TbRhSn (No. 189) / GGA-PBE / energy of formation: -0.88 eV/atom
SiAs$_2$O$_4$F$_2$ (No. 1) / GGA-PBE / energy of formation: -1.99 eV/atom
Sr$_4$Fe$_2$O$_7$ (No. 12) / r2SCAN meta-GGA / energy of formation: -2.56 eV/atom
Mn2Co5Sb (P4/mmm) / r2SCAN meta-GGA / energy of formation: -0.10 eV/atom